formula, symmetry, functional, remark, result
Be1 Te4 Zn3, "P3m1, No. 156", SevenNet-0 (machine-learned potential), without LO-TO splitting, top zone-centre optical mode 428 1/cm
Hf1 N3 Sc2, "Immm, No. 71", BEEF-vdW, -, V/N 12 A^3/atom